1. zirconium orthosilicate (ZrSiO4) (I41/amd), lanthanum substitutional on zirconium: DFT (r2SCAN) ε(1+/0) − Ev -0.11 eV, ε(0/1-) − Ev 0.10 eV
2. CuHg2AlS4 (I-4), mercury-on-copper antisite: r²SCAN with HSE06 band edges (remark: further charges may be stable) ε(1+/0) − Ev 1.33 eV, Ec − ε(1+/0) 0.01 eV
3. AgAlSeS (Cc), S vacancy: DD-RSH-CAM ε(2+/0) − Ev 1.32 eV, Ec − ε(2+/0) 2.01 eV, ε(0/1-) − Ev 2.74 eV, Ec − ε(0/1-) 0.58 eV, ε(1-/2-) − Ev 3.24 eV, Ec − ε(1-/2-) 0.08 eV
4. BaYCuTe2Se (Cmcm), Cu vacancy: hybrid DFT (HSE06) ε(0/1-) − Ev 0.03 eV, Ec − ε(0/1-) 1.24 eV
5. Sr5Mo2N7 (P-1), silicon substitutional on nitrogen, Wyckoff position 2i (0.03, 0.55, 0.82): hybrid DFT (HSE06) ε(0/1-) − Ev 0.79 eV, Ec − ε(0/1-) 1.29 eV
6. AgGaSiS4 (I-4), silver-site vacancy: r²SCAN with HSE06 band edges (remark: further charges may be stable) ε(0/1-) − Ev 0.29 eV, Ec − ε(0/1-) 3.27 eV
7. Sr(NO3)2 (Pa-3), Y on Sr's site: hybrid DFT (HSE06) ε(1+/0) − Ev 4.21 eV, Ec − ε(1+/0) 1.67 eV, ε(0/1-) − Ev 5.09 eV, Ec − ε(0/1-) 0.79 eV
8. In2TeSe2 (I41md), F on Se's site: hybrid DFT (HSE06) ε(1+/1-) − Ev 1.40 eV, Ec − ε(1+/1-) 0.80 eV
9. BaSiN2 (Cmce), nitrogen-site vacancy, site (0, 0.1, 0.42), multiplicity 8, Wyckoff letter f: hybrid DFT (HSE06) ε(0/1-) − Ev 3.08 eV, Ec − ε(0/1-) 1.04 eV
10. BaIn2O4 (P21/c), indium-on-barium antisite, Wyck. 4e, frac. coords [0.25, 0.74, 0.31]: DD-RSH-CAM ε(1+/0) − Ev 3.91 eV, Ec − ε(1+/0) 0.00 eV
11. Mg2GeSiN4 (Pmn21), silicon-site vacancy: hybrid DFT (HSE06) (remark: further charges may be stable) ε(1+/0) − Ev 1.83 eV, Ec − ε(1+/0) 2.14 eV, ε(0/1-) − Ev 2.41 eV, Ec − ε(0/1-) 1.56 eV, ε(1-/3-) − Ev 3.14 eV, Ec − ε(1-/3-) 0.83 eV
12. Ca3Ga2N4 (C2/c), gallium-on-nitrogen antisite, site (0.12, 0.33, 0.02), multiplicity 8, Wyckoff letter f: hybrid DFT (HSE06) (remark: further charges may be stable) ε(1-/2-) − Ev 2.64 eV, Ec − ε(1-/2-) 0.54 eV
13. Cd3BeTe4 (P-43m), lithium substitutional on beryllium: r²SCAN+rVV10 with HSE06 band edges ε(0/1-) − Ev 0.13 eV, Ec − ε(0/1-) 1.97 eV
14. ScGa7N8 (Cm), oxygen substitutional on nitrogen, 2a (0.76, 0, 0.65): r²SCAN with HSE06 band edges ε(1+/0) − Ev 3.36 eV, Ec − ε(1+/0) 0.03 eV
15. Zn2OS (I-42d), sulfur-on-zinc antisite: r²SCAN with HSE06 band edges (remark: further charges may be stable) ε(2+/0) − Ev 1.04 eV, Ec − ε(2+/0) 1.52 eV
16. 2H-aluminum nitride, complex of a calcium substitutional on aluminum and an yttrium substitutional on aluminum: DFT (r2SCAN) ε(1+/0) − Ev 0.10 eV, ε(0/1-) − Ev 0.65 eV